Calculated properties

Calculations on the (101) surface of SrZnBi2 (I4/mmm) with r2SCAN+rVV10 yield a vacuum work function of 3.81 eV.

With r²SCAN, we obtain for a (011) slab of ReY2C2 (#62) a vacuum work function of 2.29 eV.

Calculations on a (40-1) slab of InPt (#12) with r²SCAN yield a vacuum work function of 4.33 eV.

With r²SCAN, we obtain for a (10-12) slab of AlIr3Pr2 (#194) a vacuum work function of 2.89 eV.